Within r2SCAN, the boron-hydrogen pair (B_N–H_i) in h-boron nitride [P63/mmc] (experimental lattice parameters, charge state +1, Cs symmetry) is found to have an average H–B bond length (2 bonds of the defect H, 96-site supercell, single k-point) of 1.284 Å and a total magnetic moment (spin contribution) of 0 μB.
Within ωB97M-V//ωB97X-D3(BJ), gaseous WCl4(OH)⁺ (cation of: tetrachloro(hydroxo)tungsten) is found to have a GS spin multiplicity of 1.
An ordered monolayer of the thiol C12H23F3S (R-SH → RS* + ½ H2, R = 12,12,12-trifluorododecyl) on clean Cu(111) single-crystal surface (3.04 molecules per square nanometre, with 1 in the computational cell) was studied in BEEF-vdW on rev-vdW-DF2 geometries (remark: this kind of calculation missed its lab check; without the metal adatoms that real thiolates bind; such changes were mostly too negative), where its overlayer-induced change in work function ΔW equals -0.13 eV.
Within r²SCAN ΔSCF on r²SCAN+rVV10 geometries, a Si atom (bonded to 2 N and 2 C) of intact adsorbed SiMe2(NMe2)2 on clean RuAl(110) (adsorption density 1.00 nm⁻²) (remark: not checked against measurements) is found to have an initial-state part of the Si 2p3/2 shift (relative to Si bonded to 2 N and 2 C in gaseous SiMe2(NMe2)2, after adding the adsorbate-free surface's work function) of 2.53 eV.
Zr(NEtMe)4 adsorbed on bare Co(0001) (molecularly adsorbed at 0.68 per nm²) was studied in r²SCAN+rVV10 (remark: this method missed its lab check), where its electronic adsorption energy ΔE_ads, exothermic negative equals -2.60 eV.
Bis(2,4-dimethylpentadienyl)ruthenium adsorbed on Si(100)-(2×1), with one H on each dimer atom (1.18 nm² cell, gas at 10 Pa) was studied in transition-state theory on r²SCAN+rVV10 (remark: not checked against measurements; crowded by its periodic images), where its common logarithm of the fraction of sites occupied by the intact molecule at equilibrium at 250 °C, disregarding reactions equals -8.8.
Within RPBE on r²SCAN geometries, interstitially incorporated Zn in amorphous TaN (relaxed from the largest voids, site-averaged) (remark: not checked against measurements; a learned potential made the glass; the glass settled further at some sites) is found to have a formation energy in the Zn-rich limit (bulk Zn reference) of 1.46 eV.
Within r²SCAN molecular dynamics, the recoil ejection of O from the surface of (101) surface of α-cristobalite (SiO2) with 4.9 Cl nm⁻² (single trajectory, O bonded to 2 Si atoms of the slab and 1.87 Å lower than the highest atom, given 11.28 eV of kinetic energy along the outward normal, 1.63 nm² supercell, T = 0 K) is found to have a site-projected magnetic moment of the O (atomic spheres) at 90.35 fs of 1.53 μB, a site-projected magnetic moment of the O (atomic spheres) at 117.35 fs of 1.54 μB and a site-projected magnetic moment of the O (atomic spheres) at 141.35 fs of 1.56 μB.
the reaction of Si(OH)3–OSi(OH)3 (model compound for SiO2) with H3PO4 and the H3O⁺ ion that cleaves the Si–O linkage in water (3 extra explicit H2O, [preassociated etchant] = 1 M, associative mechanism) was studied in ωB97M-V/C-PCM//B3LYP-D4 (remark: this method missed its lab check; the change with temperature is unreliable), where its lg(k/s⁻¹) per bond from Eyring theory at 80 °C and c(preassociated etchant) = 1 mol/L equals 1.3 and its lg(k/s⁻¹) per bond from Eyring theory at 160 °C and c(preassociated etchant) = 1 mol/L equals 1.2.
Within ωB97M-V with measured sublimation enthalpies, the reaction 1/2 [Ta(CH3O)5]2(g) + 5 Al(C2H5)3(g) → Ta(s) + 5 Al(C2H5)2(CH3O)(g) + 5/2 C2H4(g) + 5/2 C2H6(g) (remark: this method missed its lab check) is found to have a ΔH_rxn(298 K) of 0.35 eV.
An interstitial zinc atom in alpha-aluminum oxide [R-3c] was studied in HSE06, where its d_min(Zn–O), q = +2 equals 1.99 Å, its d_min(Zn–O), q = 0 equals 2.08 Å and its d_min(Zn–O), q = -2 equals 1.98 Å.
Within a mean-field microkinetic model on r²SCAN+rVV10//rev-vdW-DF2 (worse than guessing on published processes), three-step thermal ALD of Ru on the Ru(0001) surface with sequential Ru(CO)5, O2 and H2 exposures (doses: 10 Pa for 2 s then 100 Pa for 10 s then 100 Pa for 10 s, with 5 s purges) (remark: this model missed its lab check; the model has no sink for the precursor's carbon, so any that stays limits growth; unlimited, CVD-like growth from an endless supply of gas, with solid C favoured) is found to have a net GPC (Ru, 300 °C) of 31000 atoms/nm² and a net GPC (Ru, 400 °C) of 130000 atoms/nm².
gaseous RuF2(OH) (name: difluoro(hydroxo)ruthenium) was studied in B2GP-PLYP-D3(BJ)//ωB97X-D3(BJ) (remark: not checked against measurements; spin-contaminated), where its vertical ionization potential equals 10.99 eV.
Within LDA on r²SCAN+rVV10 geometries, a substrate-free HfO2 film with a thickness of 8 cation layers, cut parallel to the (101) plane of the polar Pca21 crystal (P ∥ c, 1 HF(ads) per face, 36 Å² cell) (remark: not checked against measurements; includes the effect of the field from its faces' net charge) is found to have a surface excess energy per unit area relative to the parent crystal and gaseous HF at 0 K, averaged over both sides of 0.846 J/m^2, a ΔE vs. bulk m-phase (P21/c) and free HF at 0 K of 288.9 meV per cation and an adsorption energy per HF relative to the bare film (negative if favorable) of -3.089 eV.
An O vacancy (charge +1; the missing O was bonded to 3 Ga; nearest metals Ga at 1.9 Å, Ga at 2.1 Å, Ga at 2.4 Å, Ga at 2.4 Å and Ga at 3.2 Å) in non-crystalline Ga-Zn oxide of metal composition Ga:Zn = 5:1 was studied in r2SCAN (remark: not checked against measurements; a learned potential made the glass; this form is never the stable one in HSE06), where its overall ESR hyperfine broadening from In, Ga and H nuclei (standard deviation σ) equals 58.3 mT, its standard deviation of the full EPR spectrum due to In, Ga and H hyperfine splittings excluding the largest-contributing nucleus equals 38.8 mT and its effective fraction of the ~170-atom cell over which the spin is delocalised (participation ratio) equals 0.044.
Within PBE0-D3(BJ)//ωB97X-D3(BJ), the gas-phase electron-impact dissociative ionization e + MoO2FCl → MoO2Cl⁺ + F + 2e (remark: not checked against measurements) is found to have a thermochemical threshold Eth(0 K) of 14.82 eV.
N on O's site in β-Ga2O3 [C2/m] (charge 0, spin 1/2, on the O site with 3 Ga at a mean 1.87 Å, about Cs symmetry, nucleus: O with 3 Ga at 1.85 to 1.96 Å, 2.68 Å from the atom with the most spin) was studied in r²SCAN on HSE06 geometries, where its electric quadrupole interaction constant eQV_zz/h of O-17 equals 5.38 MHz and its Voronoi atomic spin population ρ equals 0.059 electrons.
the tetragonal polymorph of ZrO2 (P42/nmc) with 6.25% of its cation sites taken by Y and 6.25% by Nb (polar-phase (001) in-plane lattice, ε∥ = 0%, this phase in its lowest-energy epitaxial orientation, single quasirandom Zr28Y2Nb2O64 supercell) was studied in LDA (remark: not checked against measurements), where its one third of the trace of the optical dielectric tensor equals 5.56.
a shorted capacitor of wurtzite AlN (0001) between Ti-ended TiN(111) electrodes (16 cation planes thick, rock-salt TiN strained to fit the film, abrupt single-domain model) was studied in r²SCAN+rVV10 (remark: not checked against measurements), where its min. principal electrode strain for lattice matching to the film (tensile > 0) equals 3.9 % and its major principal strain imposed on the electrode to fit the film (positive in tension) equals 3.9 %.
Within r2SCAN, the Zr adatom on ZrAl(001) (CrB-type, Al/Zr-terminated) (ideal bulk termination) (remark: not checked against measurements; its lowest form is Zr on Al's site plus Al adatom; may include the magnetism of the slab's underside; uses lower magnetic states in which it wasn't relaxed; this ideal face wouldn't be stable in equilibrium) is found to have an effective formation energy, measured from the perfectly stoichiometric bulk crystal at 300 °C of -0.08 eV.
Within rev-vdW-DF2, MoO2I2 [C2/c] (remark: not checked against measurements; has imaginary modes) is found to have an E_form (from solid Mo and O₂ gas and I₂ gas) of -1.4 eV per atom.
Within PBEsol on rescaled r²SCAN geometries, an extra H atom in amorphous Mo2C (in one cell, at the most stable site, with nearby atoms Mo 1.88, Mo 2.01, Mo 2.11, Mo 2.12 Å away, without zero-point energy) (remark: not checked against measurements; a learned potential made the glass) is found to have an incorporation energy per atom at the most stable site (H2 gas reference) of -0.30 eV.
Within r²SCAN+rVV10//rev-vdW-DF2, ZrI4 adsorbed on Si-terminated ZrSi2(021) (axes c < a < b) (remark: the same calculation in rev-vdW-DF2 missed its lab check; some starts fell apart, so it may be short-lived) is found to have an adsorbate binding energy (negative = attractive) of -2.35 eV and a formation energy referenced to solid Zr and gas-phase HI and H2 of -7.81 eV.
Within ωB97X-D3(BJ), the reactant-side complex on the gas-phase abstraction pathway from Ga(CH3)3 + Cl to Ga(CH2)(CH3)2 + HCl (2S+1 = 2) is found to have a distance between the C and H atoms whose bond is broken in the reaction of 1.09 Å, a C–H Mayer BO (bond cleaved in the reaction) of 0.96, a chlorine–hydrogen distance for the bond that the reaction forms of 3.34 Å and a chlorine-hydrogen bond order from Mayer analysis for the bond that the reaction forms of 0.00.
extra H atom at an interstitial site near the amorphous SiO2/amorphous InGaZnO4 interface (6.0 Å inside a-SiO2 from interface 2, coordinated by 1 O (q = +1) or 1 Si (q = -1)) was studied in TASK (remark: one site in one model; shallow levels aren't counted; its depth differs with its charge), where its lowest-formation-energy charge state across the whole amorphous InGaZnO4 band gap equals 1 e.
AlCl3/m-ZrO2(-111) (clean surface) (molecularly adsorbed at 0.75 per nm²) was studied in ωB97M-V//r²SCAN+rVV10 (remark: not checked against measurements; at best metastable, as a reacted form is lower in r2SCAN+rVV10), where its ΔE_ads relative to ½ Al2Cl6(g) equals -2.93 eV.
Within r2SCAN, an In atom (bonded to 5 O; to 6 O without the defect; 3.65 Å from the defect) at an O vacancy (charge 0; the missing O was bonded to 2 In and 2 Zn; nearest metals In at 1.6 Å, In at 1.9 Å, Zn at 2.4 Å, Zn at 3.1 Å and Ga at 3.6 Å) in a-InGaZnO4 at a low density of 5.53 g/cm³ (remark: not checked against measurements; a learned potential made the glass; with the core hole its sign may differ) is found to have an In 1s BE shift (initial state only) vs. mean In BE of the defect-free film of -0.33 eV and an initial-state chemical shift of the In 1s XPS binding energy from the same atom's defect-free value of 0.07 eV.
Within r²SCAN ΔSCF on r²SCAN+rVV10 geometries, a surface Mo atom (bonded to 2 O, H and 10 Mo; 1.1 Å below the adsorbate-free surface's top heavy atom) beside reacted HBr (split into Br (on Mo) and H (on Mo)) on Mo(110)-(2×1) with 0.5 ML of O in threefold hollow sites (adsorption density 0.89 nm⁻²) (remark: other products may be lower) is found to have a BE(Mo 3d5/2) relative to the Fermi edge with single-line experimental calibration of 228.34 eV, a XPS chemical shift of Mo 3d5/2 from the substrate component of 0.44 eV, an initial-state contribution to the Mo 3d5/2 core-level shift relative to the substrate peak of 0.54 eV and a final-state (screening) contribution to the Mo 3d5/2 binding energy shift from the substrate line of -0.10 eV.
Within r²SCAN+rVV10//rev-vdW-DF2, HCO* → CO* + H* on Rh(111) at a CO precoverage of 6.0 nm⁻² (A = 1.01 nm²) (remark: the same calculation in rev-vdW-DF2 missed its lab check on clean surfaces' barriers; the slab's lower magnetic state isn't used) is found to have a forward barrier Ea,fwd, referenced to the adsorbed reactant of 0.46 eV, a reverse barrier height, Eb,rev, from products at infinite separation on the surface of 1.39 eV and a transition-state energy relative to that on the clean surface, both referenced to the gas phase of 0.15 eV.
A C atom (bonded to 3 H and In; one of 2 alike) of gaseous isopropoxodimethylindium (InMe2(OiPr)) (isolated molecule) was studied in RPBE ΔSCF on r²SCAN+rVV10 geometries (remark: its lab check passed, but lacked some of these elements), where its vacuum-referenced C 1s core-level binding energy calibrated against one experimental peak equals 289.71 eV and its C 1s chemical shift referenced to the carbon atom bonded to 4 H in the free CH4 molecule equals -1.13 eV.
Within r2SCAN, a Ga atom (bonded to 4 O; 3.42 Å from the defect) at interstitial H (charge -1; as a hydroxyl; nearest metals Zn at 2.4 Å, Ga at 2.5 Å, Zn at 2.6 Å, Ga at 2.7 Å and Zn at 2.7 Å) in amorphous InGaZnO_x (In/Ga/Zn molar ratio 1/2/1) (remark: not checked against measurements; a learned potential made the glass; it may ionize in a larger cell; metals trap two of the electrons, and in HSE06 such forms are almost never as stable as charge +1; without the cell's charged background, about 0.2 eV higher per unit of positive charge; with the core hole its sign may differ) is found to have a Ga 1s BE shift (initial state only) vs. mean Ga BE of the defect-free film of 0.08 eV and an initial-state chemical shift of the Ga 1s XPS binding energy from the same atom's defect-free value of -0.02 eV.
the (111)[1-10] symmetric tilt grain boundary in C11b WSi2 was studied in RPBE (remark: not checked against measurements), where its grain-boundary energy, γGB equals 1.784 J/m^2.